Simulation summary

When hexagonal Mo2ReSe2Te4 (P-6m2, #187) is calculated with r2SCAN+rVV10, the density is 7.743 g/cm³, the mean distance to the nearest neighbour is 2.649 Å, the lattice constant a is 3.498 Å, the lattice constant c is 21.18 Å and the mean distance from the Re site to its 6 nearest neighbours is 2.522 Å.